Simulation summary

We ran hybrid DFT (HSE06) on Al on Si's site next to Al on Si's site in ZrSiO4 (I41/amd) (charge -1, spin 1/2, about Cs symmetry, nucleus: Zr with 8 O at 2.08 to 2.32 Å, 2.22 Å from the atom with the most spin) (remark: this charge is never the stable one; the isotropic part is numerically unsure by about 3 MHz; the isotropic part lacks core polarization) and found that its smallest-magnitude principal value of the ⁹¹Zr hyperfine tensor is 8.65 MHz, its ⁹¹Zr hyperfine interaction tensor eigenvalue of second-largest magnitude is 9.05 MHz and its largest-magnitude principal value of the ⁹¹Zr hyperfine tensor is 10.5 MHz.